* andalusite (Al<sub>2</sub>SiO<sub>5</sub>), Zn substituting for Al (6-fold site), 1 in 8: MACE-MPA-0 (machine-learned potential) ΔE<sub>sub</sub> 5.26 eV
* Zr3NbC4 in R-3m, neutral Zr vacancy (site 1 of 2), 32-atom cell, from the pure elements: DFT-PBEsol defect formation energy 8.52 eV
* monoclinic ordered In<sub>0.6</sub>Ga<sub>0.4</sub>As<sub>0.6</sub>Sb<sub>0.4</sub> in Cm, no. 8, neutral antisite As on the In sublattice (next to 1 As and 3 Sb), 30-atom cell: DFT-r2SCAN (remark: doubtful) net spin magnetic moment per cell 0.223 μ_B, largest on-site spin moment 0.049 μ_B
* (11-20) hexagonal ordered Ta<sub>0.25</sub>Nb<sub>0.75</sub>N surface in P-6m2, no. 187, 4.4 Å film: DFT-r2SCAN (remark: doubtful: it includes the strain energy of another functional's geometry) surface energy γ 2.73 J/m2
* monoclinic ordered Sc<sub>4.5</sub>Al<sub>4.5</sub>SN<sub>8</sub> in Cm, no. 8, middle pair: DFT-PBE d<sub>min</sub>(S–S) 3.850 Å
* (11-20) hexagonal BaAgAs surface in P6<sub>3</sub>/mmc, no. 194, 4.6 Å film: DFT-PBEsol ionization potential (IP) 3.44 eV
* zinc-blende GaN in F-43m, (110) surface, 9.5 Å film: HSE06@PBE EA 3.83 eV; vs observed: GaN (P63mc): electron affinity = 4.1 eV
* trigonal ordered Zr<sub>0.5</sub>Ti<sub>0.5</sub>S<sub>2</sub> in P-3m1, no. 164, neutral Zr vacancy, 24-atom cell: PBE+D3(BJ) (remark: doubtful: the moment doesn't fit the electron count, so bands are partly filled on this k-mesh) theoretical energy of the lowest unoccupied state relative to the highest occupied state 0.000 eV
* Cr3Si-type Nb<sub>3</sub>Pt: DFT-PBE bulk modulus B 206 GPa
* (10-10) hcp Hf surface, 5.5 Å film: DFT-PBEsol work function Φ 4.05 eV; vs observed: Hf (P63/mmc): work function = 3.9 eV (commercially pure, 0.2-3% Zr)
* (110) orthorhombic InGaAlP<sub>3</sub> surface in C222<sub>1</sub>, no. 20, 15.9 Å film: DFT-PBEsol mean nearest-neighbor separation 2.374 Å, film thickness (nucleus to nucleus) 15.24 Å, shortest nearest-neighbor distance 2.294 Å
* monoclinic TiPdSi<sub>2</sub> in P2<sub>1</sub>/m, no. 11: DFT-PBEsol average DOS within approximately ±0.2 eV of the Fermi level 0.332 states/eV per atom